Compound	Space group	Case	Theory	ΔEc relative to InP (HSE06, most stable surface) [eV]	VBO for holes coming from InP (HSE06, most stable face) [eV]	HSE06 limiting barrier height for carriers from InP [eV]
rhombohedral InAlF6(01-12) slab	R-3, no. 148	against: InP	band alignment (HSE06, as a correction to r²SCAN+rVV10)	-0.50	6.83	-0.50